{"compound": "rutile SnO2", "space_group": "P4_2/mnm", "system": "Re substitutional on Sn, charge +2, spin 1/2, about D2h symmetry, nucleus: Sn with 6 O at 2.04 to 2.14 Å, 3.22 Å from the atom with the most spin, mean of 2 alike", "method": "HSE06 hybrid DFT", "remark": "the isotropic part lacks core polarization", "smallest-magnitude ¹¹⁹Sn A-tensor principal component [MHz]": -849, "principal ¹¹⁹Sn hyperfine coupling constant of intermediate magnitude [MHz]": -854, "principal ¹¹⁹Sn hyperfine coupling constant of largest magnitude [MHz]": -919}